{"compound": "monoclinic K2DyCO7P", "space_group": "P21/m", "method": "HSE06 hybrid DFT", "remark": "4f levels left out", "theoretical band gap E_g [eV]": 6.2}
{"compound": "tetragonal Ga4AgIr3La2", "space_group": "P-4m2", "method": "r2SCAN meta-GGA", "plasma frequency [eV]": 3.79, "rms electron group velocity at E_F [×10⁵ m/s]": 3.59, "bulk resistivity × electron mean free path [×10⁻¹⁶ Ω m²]": 13.3, "lowest plasma frequency ω_p [eV]": 2.17, "largest principal plasma frequency [eV]": 4.39, "product of bulk resistivity and mean free path (ρ_0λ) along the optimal axis [×10⁻¹⁶ Ω m²]": 10.0}